Simulation summary

We ran HSE06 on r²SCAN geometries on an O atom (neighbours Zn at 1.83 Å (which has 2 O), Zn at 1.91 Å (4 O), Zn at 1.96 Å (4 O); 3.29 Å from the defect) at an O vacancy holding one H (charge 0; as H on metal; the missing O was bonded to 2 Ga and 2 Zn; nearest metals Zn at 2.0 Å, Zn at 2.1 Å, Ga at 2.1 Å, Ga at 2.3 Å and Zn at 3.1 Å) in amorphous 1:3:6 indium-gallium-zinc oxide (remark: a learned potential made the glass; this form is never the stable one in HSE06) and found that its local s spin magnetization inside the PAW sphere is 0.003 electrons and its atomic p spin population (PAW sphere) is 0.052 electrons.
We ran r²SCAN+rVV10 on a single W atom adsorbed on the Ru(0001) surface at 1/4 ML O coverage (remark: the adatom is metastable, as it's lower once it enters or rearranges the surface; the slab's magnetism may be an artefact; the added element's arrangement is assumed) and found that its adatom–O bond length (shortest) at the most stable site is 1.81 angstrom, its height above the topmost atom of the clean surface at the most stable adsorption site is 0.89 angstrom, its net Bader charge at the lowest-energy adsorption site is 2.17 e and its unsigned Hirshfeld spin moment of the adatom in its ground-state adsorption site is 0.00 μ_B.
When the decomposition of chemisorbed or physisorbed AlClF to surface-bound AlCl and F on Al/Ru-terminated RuAl(110) is calculated with harmonic transition-state theory on r²SCAN+rVV10//rev-vdW-DF2 (remark: the same calculation in rev-vdW-DF2 missed its lab check on barriers; the slab's lower magnetic state isn't used), the log10 of the forward rate constant in s⁻¹ at 200 °C is 6.4, the log10 of the forward rate constant in s⁻¹ at 300 °C is 7.5, the log10 of the forward rate constant in s⁻¹ at 400 °C is 8.3 and the lg(k_rev/s⁻¹) at 300 °C, site-normalised, unit coverages is 12.9.
We ran optB88-vdW//rev-vdW-DF2 on the reaction SiH3Cl* → SiH3* + Cl* on Si-terminated MnP-type RhSi(011) (axes b < a < c) precovered with 4.4 CH2CHCH2 per nm² (1.58 nm² cell) (remark: not checked against measurements; an adsorbed state may be short-lived; the layer rearranges into a higher form than its reference, and a lower one may exist) and found that its surface reaction energy ΔE, each adsorbate in its own cell is -0.08 eV.
We ran RPBE on CdTe (cadmium telluride) in F4̄3m (under uniaxial tension along [210], all other stress components relaxed) and found that its true stress in tension at 1% strain is 0.29 GPa, its true stress in tension at 2.5% strain is 0.73 GPa, its true stress in tension at 5% strain is 1.47 GPa, its true stress in tension at 7.5% strain is 2.18 GPa, its true stress in tension at 10% strain is 2.84 GPa and its true stress in tension at 12.5% strain is 3.43 GPa.
We ran HSE06 hybrid DFT on a Fe-on-Y substitution in cubic yttrium oxide in Ia3̄ (6-fold O-coordinated Y site, mean distance 2.28 Å, total magnetic moment 5 μB for q = 0 and 4 μB for q = -1) (remark: the host also self-traps holes; such values missed their lab check) and found that its emission bandwidth at 0 K for hole capture by a center of charge -1 is 0.59 eV.
When Pca2₁ HfO₂ with Ca on 6.25% and Ta on 12.5% of the cation sites (cell and ions relaxed to zero stress, single Hf₂₆Ta₄Ca₂O₆₄ SQS cell, single-domain state, 1 along the long axis, 3 along P measured from the fluorite phase) is calculated with r²SCAN+rVV10 (remark: the atoms moved further after the cell was relaxed, which leaves some stress), the clamped-ion e33 is 0.61 C/m2, the ion-relaxation contribution to e33 is -2.17 C/m2 and the C33 (clamped-ion) is 450 GPa.
We ran LAK ΔSCF on r²SCAN geometries on an O atom (neighbours Ga at 1.99 Å (which has 5 O), In at 2.15 Å (5 O), In at 2.19 Å (4 O), In at 2.19 Å (3 O); 2.84 Å from the defect) at an O vacancy holding one H (charge -1; as H on metal; the missing O was bonded to 4 In; nearest metals In at 2.0 Å, In at 2.2 Å, In at 2.4 Å, In at 2.6 Å and Ga at 3.4 Å) in amorphous InGaO_x (In/Ga = 2/1) (remark: not checked against measurements; a learned potential made the glass; it may ionize in a larger cell; metals trap two of the electrons, and in HSE06 such forms are almost never as stable as charge +1; includes a lasting rearrangement of the glass; without the cell's charged background, about 0.2 eV higher per unit of positive charge) and found that its core-electron binding energy shift ΔCEBE of O 1s from the O mean in the defect-free film is 0.08 eV.
When TaCl₅ on Al-terminated Al₃Ta(110) with 7.2 Cl atoms per nm² preadsorbed (slab cell with a surface area of 1.4 nm²) is calculated with rev-vdW-DF2 (remark: the surface itself rearranges; the layer rearranges into a lower form than its reference; may include a further rebuilding of the surface), the net charge of the adsorbed species by Bader analysis is -0.31 e, the adsorbate-induced work function change is -0.02 eV and the highest harmonic wavenumber of the adsorbate is 397 cm-1.
When gaseous Ru(Me-amd)2(CO) (name: carbonylbis(N,N'-dimethylacetamidinato)ruthenium) is calculated with G0W0@ωB97X-D3(BJ)//ωB97X-D3(BJ) (remark: not checked against measurements), the binding energy of occupied level 19, counted from the highest, with levels of like energy grouped is 16.0 eV, the binding energy of occupied level 20, counted from the highest, with levels of like energy grouped is 16.1 eV, the binding energy of occupied level 21, counted from the highest, with levels of like energy grouped is 17.1 eV, the binding energy of occupied level 22, counted from the highest, with levels of like energy grouped is 17.5 eV, the binding energy of occupied level 23, counted from the highest, with levels of like energy grouped is 20.9 eV and the binding energy of occupied level 24, counted from the highest, with levels of like energy grouped is 22.7 eV.
We ran DD-PBE0 on HSE06 geometries on an Al-on-Si substitution paired with a B-on-C substitution in 4H-silicon carbide in P6₃mc (4H polytype, charge -1, spin 1/2, on the hexagonal site of Si and the quasi-cubic site of C, about Cs symmetry, nucleus: Si with 3 C at 1.89 to 1.91 Å and 1 B at 1.91 Å, 1.91 Å from the atom with the most spin, mean of 2 alike) and found that its net spin within the atom's Voronoi cell is 0.019 electrons.
We ran DFT-LDA on polar orthorhombic (Pca21) Hf₀.₅Zr₀.₅O₂ with Mg on 3.12% of the cation sites and compensating vacancies on 1.56% of the O sites (film orientation (001), biaxial strain +3%, one Zr₁₆Hf₁₅MgO₆₃ SQS, switching path: uniform, via tetragonal) (remark: not checked against measurements; the tetragonal structure is no minimum here, so the path may pass by others) and found that its ΔE between final and initial polarization states, E_final − E_initial, with dopants kept on their original sites is 9.0 meV per formula unit and its ½ΔP on switching, c-axis component is 43.0 μC cm⁻².
We ran ωB97M-V/SMD//B3LYP-D4 on the Si–N scission of a water-solvated silicon nitride cluster (Si(NH₂)₃-NHSiH₃) by H₃PO₄ in combination with the H₃O⁺ cation (extra explicit H2O: 3, etchant: 1 mol/L, preassociated, mechanism: associative) (remark: this method missed its lab check) and found that its free energy of the pre-reaction complex with respect to the isolated reactants at 25 °C is -36.0 kJ mol⁻¹, its G(TS1) − G(separated reactants) for Si–O formation at 25 °C is -23.6 kJ mol⁻¹, its ΔG‡(TS2, H transfer) measured from the separated reactants at 25 °C is -78.8 kJ mol⁻¹ and its ΔG(isolated reactants → TS3) at 25 °C with the Si-O bond forming in TS3 is -71.1 kJ mol⁻¹.
When an ordered monolayer of the carboxylic acid C12H25NO2 (R-COOH → RCOO* + ½ H2, R = 11-aminoundecyl) on clean Cu(100) (coverage 3.94 molecules nm⁻², 1 per surface cell) is calculated with optB88-vdW on rev-vdW-DF2 geometries (remark: not checked against measurements; noisy by about 0.05 eV), the work function of the unfunctionalized surface is 4.84 eV.
When a single Ni adatom at a B step (with a triangular microfacet) of Mg(0001) is calculated with transition-state theory on r²SCAN+rVV10 (remark: this method missed its lab check on barriers; the adatom is metastable, as it's lower once it enters or rearranges the surface), the downhill hop rate across the step edge, per path, 25 °C is 3600 s⁻¹, the downhill hop rate across the step edge, per path, 100 °C is 230000 s⁻¹, the downhill hop rate across the step edge, per path, 250 °C is 2.6e+07 s⁻¹ and the downhill hop rate across the step edge, per path, 400 °C is 3.7e+08 s⁻¹.
When the recoil ejection of F from the surface of fluorinated α-Al₂O₃(0001) (5.1 terminal + 5.1 bridging F nm⁻²) (F knocked outward at 0° to the surface normal, starting 2.33 Å below the highest atom, 3 F-Al bonds to the substrate, 1.37 nm² supercell at 0 K) is calculated with HSE06 on r²SCAN geometries (remark: not checked against measurements), the rigid dissociation energy for loss of neutral F (no atoms relaxed) is 7.58 eV.
We ran HSE06 hybrid DFT on a Be-on-B substitution paired with a N vacancy defect in h-boron nitride (at the measured lattice, charge +1, spin 1/2, about Cs symmetry, nucleus: N with 3 B at 1.38 to 1.48 Å, 1.38 Å from the atom with the most spin, mean of 2 alike, the higher in isotropic coupling's size of 2 such) (remark: this charge is never the stable one) and found that its isotropic part of the nitrogen-14 hyperfine tensor is 7.07 MHz, its ¹⁴N anisotropic hyperfine constant b (A∥ = a + 2b) is 2.23 MHz, its net spin within the atom's Voronoi cell is 0.026 electrons, its integrated s spin density inside the atomic PAW sphere is 0.003 electrons and its PAW-sphere p spin population of the atom is 0.017 electrons.
We ran r²SCAN-D4/SMD//B3LYP-D4 on Ge-Si bond oxidation in an aqueous medium with ClO⁻ as the oxidant (SiGe represented by a GeH₃-SiH₃ cluster) (3 additional explicit water molecules, 1 M etchant, single-step oxidation) (remark: this method missed its lab check) and found that its free energy of the pre-reaction complex with respect to the isolated reactants at 25 °C is 30.2 kJ mol⁻¹, its Gibbs energy of the transition state relative to the separated reactants (Ge-O forms, Si-O forms, Ge-Si breaks and O-Cl breaks, 25 °C) is 31.8 kJ/mol and its relative Gibbs energy of the post-reaction complex (25 °C, separated reactants as zero) is -364.3 kJ mol⁻¹.
When the Ni interstitial in γ-indium monoselenide (using elemental reference phases for the atomic chemical potentials) is calculated with rev-vdW-DF2 with HSE06 band edges (remark: a lower state may be missing; not checked against measurements), the ΔHf (EF = E_VBM + Eg/2) is 1.05 eV and the ground-state defect charge for EF − EV = Eg/2 is 0.00 e.
We ran PBEsol ΔSCF on r²SCAN+rVV10 geometries on a surface Ti atom (bonded to 5 O, and to Cl of the adsorbate; 0.8 Å below the adsorbate-free surface's top heavy atom; one of 2 alike) beside intact adsorbed SiHCl3 on bare anatase TiO2(101) (coverage 0.86 per nm²) (remark: its lab check passed, but had no case like this; its calibration, in a metal, may not carry over; at best metastable, as a reacted form is lower; less sure for a transition metal in a compound) and found that its BE(Ti 2p3/2) relative to E_vac of the surface prior to adsorption (single-line experimental calibration) is 462.87 eV.
We ran r²SCAN on HSE06 geometries on a Mg-on-Hf substitution paired with a Ti-on-Hf substitution in HfO₂ (hafnium oxide) in Pca2₁ (charge -1, spin 1/2, about C1 symmetry, nucleus: Hf with 7 O at 2.02 to 2.25 Å, 2.25 Å from the atom with the most spin) (remark: this charge is never the stable one; the electron may be partly the host's own; the isotropic part lacks core polarization) and found that its isotropic hyperfine coupling constant of ¹⁷⁷Hf is -15.2 MHz and its ¹⁷⁷Hf dipolar HFC A_dip (A∥ = A_iso + 2A_dip) is 0.26 MHz.
We ran r2SCAN meta-GGA on an extra Mo atom in amorphous Al3O3N (charge +1, mean over cells' lowest sites) (remark: this method missed its lab check; a learned potential made the glass) and found that its distance from Mo to its nearest neighbor is 2.16 angstrom.
We ran ωB97M-V/SMD//B3LYP-D4 on HF-mediated Al–N bond scission in the AlN model cluster AlF₂(H₂O)-NHAl(OH)₂(H₂O) in water (3 additional explicit waters, etchant concentration 1 mol/L, via initial coordination of the entering group to the metal) (remark: this method missed its lab check; the metal has fewer neighbors than in many solids, so may react far more easily than its film; the metal may hold too few waters; ωB97M-V's barriers on metals are below measured ones; forms with a further bridge, which can be much lower, were left out) and found that its free energy of activation ΔG_act (25 °C, max. rise from reactants or any prior minimum) is 46.9 kJ mol⁻¹ and its per-bond log10 TST rate (rate in s⁻¹) for 1 M etchant at T = 25 °C is 4.6.
When thermal ALD of Mo on Mo(111) from Mo(N(CH3)2)4, then N2H4 (doses: 10 Pa for 2 s then 100 Pa for 10 s, with 5 s purges) is calculated with a mean-field microkinetic model on optB88-vdW//rev-vdW-DF2 (worse than guessing on published processes) (remark: this model missed its lab check; the model has no sink for the precursor's carbon, so any that stays limits growth; saturation is unsure, as dense layers rebuild the surface; no growth of Mo, with solid C favoured; that may be false, as this functional puts deposition too far uphill), the net areal density of Mo atoms added per cycle at 100 °C is 0.00 atoms/nm² and the net areal density of Mo atoms added per cycle at 200 °C is 0.00 atoms/nm².